Simulation summary

## a single Au adatom on Cu(110) under 3% of biaxial compression
transition-state theory on RPBE with r2SCAN+rVV10's prefactor results
remark: not checked against measurements
hopping rate per path in the second easiest direction at 25 °C: 12 s⁻¹
hopping rate per path in the second easiest direction at 100 °C: 2300 s⁻¹
hopping rate per path in the second easiest direction at 250 °C: 860000 s⁻¹
hopping rate per path in the second easiest direction at 400 °C: 2.3e+07 s⁻¹

## single Sn adatom on clean AlN(10-10)
transition-state theory on PBEsol with r2SCAN+rVV10's prefactor results
remark: the same calculation in r2SCAN+rVV10 missed its lab check on barriers; assumes that the spin changes freely along the path
hopping rate per path in the second easiest direction at 25 °C: 3.5e-14 s⁻¹
hopping rate per path in the second easiest direction at 100 °C: 6.8e-09 s⁻¹
hopping rate per path in the second easiest direction at 250 °C: 0.0073 s⁻¹
hopping rate per path in the second easiest direction at 400 °C: 16 s⁻¹